Q: What does r²SCAN+rVV10 give for Sr2PtSb2 (C2/m)?
A: The L* is 70, the redness (a*) is -6, the b* is 4 and the metric chroma C*ab is 8.

Task: estimate the DFT-r2SCAN result for NbW6Mo intermetallic (P4/mmm, no. 123).
Answer: L* 80, redness (a*) 1, b* 3 and metric chroma C*ab 3

Task: estimate the r²SCAN+U result for zinc chromite (ZnCr2O4) (P1, no. 1).
Answer: zinc 3d occupation number per atom 9.9, centre of gravity of the occupied Zn 3d states with respect to the top of the valence band -5.33 eV, chromium 3d occupation number per atom 4.1, centre of gravity of the occupied Cr 3d states with respect to the top of the valence band -2.53 eV, oxygen 2p occupation number per atom 5.1 and centre of gravity of the occupied O 2p states with respect to the top of the valence band -4.05 eV

Task: estimate the r²SCAN shifted to the HSE06 gap result for thallous chlorate (TlClO3) (R3m, no. 160).
Answer: long-wavelength limit of the optical refractive index n∞ 1.87, high-frequency dielectric constant 3.50, optical constant n at 589 nm 1.91, birefringence in the long-wavelength limit 0.151, double refraction for 589 nm light 0.156 and constringence 35

Task: estimate the r²SCAN+rVV10 shifted to the HSE06 gap result for C18H36B20Cu2 (P-1, no. 2).
Answer: 589 nm refractive index along an indicatrix axis inclined at 41° to b 1.78, refractive index at 589 nm in a direction 31° from the a axis 1.86 and principal refractive index at 589 nm (axis inclined 22° to c) 1.92

Q: What does DFT-r2SCAN give for TiV3Mo4 intermetallic (P4/mmm, no. 123)?
A: The second-order elastic constant C11 is 271 GPa, the second-order elastic constant C12 is 230 GPa, the second-order elastic constant C13 is 160 GPa, the second-order elastic constant C33 is 330 GPa, the second-order elastic constant C44 is 19.8 GPa and the second-order elastic constant C66 is 82.6 GPa.

Q: What does r²SCAN+rVV10 give for C4H16Fe3N4Se4 (C2/c)?
A: The second-order elastic constant C44 is 14.3 GPa, the second-order elastic constant C55 is 13.5 GPa, the second-order elastic constant C66 is 12.0 GPa, the second-order elastic constant C15 is -2.2 GPa, the second-order elastic constant C25 is 0.3 GPa and the second-order elastic constant C35 is 0.8 GPa.

Q: What does DFT-r2SCAN give for NbVAl2 intermetallic (P4/mmm, no. 123)?
A: The real relative permittivity (n² − k²) at 633 nm is -5.8 and the imaginary permittivity ε″ at 633 nm is 21.

Task: estimate the DFT-r2SCAN result for Ba3Ir4Ge4 (barium iridium germanide) (I-43m, no. 217).
Answer: abs. cross section per particle volume (small sphere in water, 400–700 nm) 14 μm²/μm³ and abs. cross section per particle volume (small sphere in water, 700–1350 nm) 6.6 μm²/μm³

Q: What does DFT-r2SCAN give for NdZn11 intermetallic (I4_1/amd, no. 141) (remark: metallic, and in good metals electrons carry most of the heat)?
A: The Pugh's ductility index (B/G) is 1.64, the longitudinal wave speed cL is 4.72 km s⁻¹, the shear sound velocity is 2.74 km s⁻¹, the mean sound speed is 3.04 km s⁻¹, the Debye temperature is 363 K and the minimum lattice thermal conductivity is 0.91 W m⁻¹ K⁻¹.

Q: What does DFT-HSE06 give for Ba2DyReO6 (Fm-3m) (remark: 4f levels left out)?
A: The calculated minimum direct band gap is 1.28 eV.

Task: estimate the DFT-r2SCAN result for Y3Sc4Pt4 intermetallic (Immm, no. 71).
Answer: second-order elastic constant C44 13.9 GPa, second-order elastic constant C55 20.0 GPa and second-order elastic constant C66 36.5 GPa

Task: estimate the r²SCAN+U result for Na4LiCo3O8 (sodium lithium cobalt oxide) (C2/m, no. 12).
Answer: energy above hull (E_hull) 22 meV/atom and mass density 4.48 g/cc

Task: estimate the DFT-r2SCAN result for Mn3FeSi4 (manganese iron silicide) (R3, no. 146).
Answer: manganese 3d occupation number per atom 6.0, EF-referenced center of mass of the occupied Mn 3d partial DOS -2.49 eV, iron 3d occupation number per atom 7.0, EF-referenced center of mass of the occupied Fe 3d partial DOS -2.48 eV, silicon 3p occupation number per atom 2.9 and EF-referenced center of mass of the occupied Si 3p partial DOS -4.88 eV

Q: What does DFT-HSE06 give for KIO3 (R3c)?
A: The calculated minimum direct band gap is 4.08 eV, the calculated E_gap with SO coupling is 3.85 eV and the calculated minimum vertical band gap in the presence of SOC is 3.85 eV.
In experiments on KIO3 (P1), the optical gap is 4.02 eV (single crystal, 298 K, optical absorption edge).

Q: What does DFT-r2SCAN give for Au6GeBi2 (P-3m1, no. 164)?
A: The width of the hyperbolic frequency range is 0.00 eV and the average interband ε₂ between 800 and 2500 nm is 51.